Simulation summary

Crystal	Method	Total magnetic moment per atom [μB per atom]	experiment
weberite-type Ag2NiInF7	r2SCAN+U	0.00	saturation moment per atom 0.00255 μB (spontaneous moment, extrapolated to 0 K, magnetisation)